Calculated properties

## orthorhombic TiVO₄ (Imm2, no. 44)
RPBE results
remark: doubtful: it includes the strain energy of another functional's geometry
energy difference ΔE with respect to the P2 phase: 98.83 meV atom⁻¹

## L10 NiPt (P4/mmm, no. 123)
LAK results
remark: doubtful: it includes the strain energy of another functional's geometry
energy difference ΔE with respect to the P2 phase: -19.09 meV atom⁻¹